Relaxed structures from a DFT study of Mg on Hf's site next to Y on Zr's site in HfZrO4 (Pc)

They can include metastable forms and reference structures, such as a clean host or a free molecule. Learned potentials proposed many of the starting structures, and made any amorphous part.

A periodic cell (Hf23MgO96YZr23, charge -3), relaxed in r2SCAN:
144
Lattice="-5.2808 -10.1022 5.078 -5.2348 5.0511 -10.1561 5.2962 -5.0511 -10.1561" pbc="T T T"
Zr -0.1 -1.197 -17.767
O -1.4 -4.882 -16.514
O -1.359 0.195 -16.488
O -0.674 -2.186 -15.939
Hf -2.423 -6.223 -15.235
Hf 0.235 -3.904 -15.227
Hf -2.408 -1.175 -15.232
O -3.834 -5.263 -13.964
O -1.255 -4.779 -14.019
O -3.797 -0.2 -13.969
O -1.162 0.198 -13.974
O -1.969 -7.252 -13.463
O -4.571 -7.955 -13.4
O -4.536 -2.892 -13.413
O 0.729 -2.868 -13.406
O -1.919 -2.134 -13.389
Zr -2.75 -8.915 -12.701
Zr -5.382 -6.234 -12.694
Y -0.067 -6.237 -12.706
Zr -2.739 -3.882 -12.706
Zr 2.525 -3.916 -12.745
Zr -0.114 -1.185 -12.696
Zr -2.755 1.184 -12.707
O -4.013 -10.282 -11.414
O -1.37 -9.902 -11.416
O -4 -5.238 -11.414
O 1.346 -5.184 -11.367
O -1.388 -4.815 -11.375
O 3.922 -4.84 -11.401
O -4.005 -0.184 -11.431
O -1.375 0.201 -11.423
O -3.323 -7.899 -10.857
O -5.945 -7.233 -10.854
O -3.33 -2.845 -10.877
O 1.946 -2.825 -10.862
O -5.954 -2.193 -10.867
O -0.676 -2.176 -10.868
O -3.311 2.186 -10.878
O -0.714 -7.252 -10.719
Hf -2.419 -11.273 -10.155
Hf -5.053 -8.922 -10.161
Hf 2.847 -6.211 -10.163
Hf -5.044 -3.872 -10.155
Hf 0.221 -3.867 -10.152
Hf -2.424 -1.169 -10.175
Hf -5.051 1.178 -10.154
Hf 0.211 -8.928 -10.144
Hf -2.412 -6.204 -10.132
O -3.812 -10.281 -8.892
O -1.184 -9.898 -8.877
O 1.456 -5.253 -8.869
O -3.813 -5.221 -8.877
O -6.444 -4.86 -8.898
O -1.158 -4.862 -8.873
O 4.079 -4.862 -8.882
O -3.808 -0.194 -8.92
O -6.446 0.196 -8.894
O -1.192 0.178 -8.904
O -4.565 -2.876 -8.352
O -1.92 -2.173 -8.379
O -4.551 2.181 -8.357
O -1.925 -12.253 -8.331
O 0.699 -7.955 -8.299
O -4.559 -7.934 -8.33
O -7.183 -7.212 -8.334
O -1.955 -7.191 -8.268
O 3.331 -7.21 -8.312
O 0.723 -2.883 -8.329
O -7.197 -2.17 -8.343
Zr -0.142 -11.298 -7.613
Zr -2.771 -8.918 -7.605
Zr 2.497 -8.922 -7.611
Zr -5.396 -6.22 -7.616
Zr -0.136 -6.229 -7.615
Zr -8.04 -3.869 -7.619
Zr 2.493 -3.869 -7.61
Zr -2.776 -3.813 -7.55
Zr -5.392 -1.168 -7.606
Zr -0.181 -1.187 -7.568
Zr -2.758 1.141 -7.573
O -4.116 -0.084 -6.427
O -1.339 0.244 -6.352
O -4.033 -10.28 -6.337
O 1.223 -10.286 -6.333
O -1.403 -9.914 -6.328
O -4.017 -5.277 -6.334
O -9.278 -5.248 -6.336
O 1.24 -5.239 -6.331
O -6.656 -4.869 -6.348
O -1.388 -4.885 -6.33
O -0.695 -12.279 -5.765
O -3.332 -7.934 -5.759
O 1.933 -7.917 -5.765
O -0.693 -7.251 -5.771
O -5.961 -7.245 -5.78
O -8.621 -2.859 -5.803
O -3.36 -2.869 -5.818
O 1.955 -2.875 -5.769
O -5.98 -2.185 -5.776
O -0.691 -2.226 -5.83
O -3.336 2.231 -5.793
Hf 0.189 -13.989 -5.085
Hf -2.455 -11.278 -5.072
Hf -5.087 -8.937 -5.064
Hf 0.183 -8.935 -5.073
Hf -7.702 -6.227 -5.072
Hf -2.441 -6.239 -5.084
Hf -5.029 -3.86 -5.081
Hf 0.174 -3.856 -5.088
Mg -2.398 -1.234 -4.977
O -3.788 -0.122 -3.886
O -3.834 -10.292 -3.811
O -1.202 -9.907 -3.804
O -3.825 -5.331 -3.82
O -9.098 -5.238 -3.816
O -6.471 -4.886 -3.822
O -1.196 -4.868 -3.815
O -1.154 0.213 -3.774
O -1.927 -7.231 -3.251
O -4.541 -3.037 -3.271
O 0.707 -2.887 -3.27
O -1.942 -12.259 -3.242
O -4.582 -7.959 -3.235
O -7.202 -7.23 -3.249
O -1.916 -2.176 -3.128
Zr -2.783 -3.873 -2.55
Zr -2.791 -8.927 -2.532
Zr -5.416 -6.23 -2.542
Zr -0.146 -6.235 -2.54
Zr -0.175 -1.183 -2.547
O -4.014 -10.315 -1.254
O -1.396 -9.912 -1.258
O -4.028 -5.253 -1.251
O -1.392 -4.868 -1.252
O -3.348 -7.924 -0.706
O -5.965 -7.212 -0.677
O -3.359 -2.856 -0.686
O -0.699 -2.169 -0.653
Hf -2.456 -11.271 -0.002
Hf -5.125 -8.959 -0.01
Hf -2.461 -6.232 -0.003
O -3.835 -10.291 1.261
O -3.842 -5.248 1.274
O -4.585 -7.93 1.826
